Simulation summary

We ran DD-RSH-CAM on AgAu2CsSe2 (#12) (+1.6% biaxial strain in the (001) plane) and found that its calculated bandgap is 3.4 eV. We ran HSEsol on AgCo4Ni (#187) and found that its calculated bandgap is 0.0 eV. We ran HSE03 on Ag5Cu3 (#107) and found that its calculated bandgap is 0.0 eV. We ran DFT (LDA) on OPtTe (#123) and found that its calculated bandgap is 0.0 eV. When CoTeY3 (#11) is calculated with DFT-HSE06, the calculated bandgap is 0.0 eV. We ran evGW0@r2SCAN on LiS3Ta (#62) (+2% biaxial strain in the (010) plane) and found that its calculated bandgap is 1.9 eV. We ran HISS on AlBMn (#12) and found that its calculated bandgap is 1.0 eV. We ran HSEsol on FePdPtTe6 (#149) and found that its calculated bandgap is 0.0 eV.